Calculated properties

CH3C(C)CHC(C)CH3* → CH3C(C)CHCCH3* + C* on Ru(0001) by harmonic transition-state theory on r²SCAN+rVV10//rev-vdW-DF2 (remark: the same calculation in rev-vdW-DF2 missed its lab check on barriers) => 200 °C forward rate constant, log10(k/s⁻¹) -4.3, 300 °C forward rate constant, log10(k/s⁻¹) -1.3, 400 °C forward rate constant, log10(k/s⁻¹) 0.9, log10 of the reverse reaction rate per site in s⁻¹ at unit coverages and 300 °C 1.6